formula	symmetry	method	magnetic moment [μB per atom]
Co3 Ge4 Zr2	Cmce, #64	DFT (r2SCAN)	0.0
Cu3 In1	Pmmn, #59	DFT (r2SCAN)	0.0
Au1 Ge1	P63/mmc, #194	DFT (r2SCAN)	0.0
B1 Ca1 Co1	P4/nmm, #129	r2SCAN+rVV10	0.0
Mn3 Ni2 O8	C2/m, #12	r2SCANh	0.4
ZnRe2O8 (zinc perrhenate)	P-3m1, #164	vdW-DF3-opt2	0.0
Ag2 Hg1 Se4 Si1	I-42m, #121	hybrid DFT (HSE06)	0.0
Fe3 Mn1 Nb2	P63/mmc, #194	DFT (r2SCAN)	0.4
Fe3 Si1 U2	P63/mmc, #194	DFT (PBEsol)	0.0
Sb1 Te3	P4/mmm, #123	r2SCAN+rVV10	0.0
Ag1 Ga1 S1 Se1	Cc, #9	DFT (r2SCAN)	0.0
CsCl-type strontium monoxide	-	DFT (r2SCAN)	0.0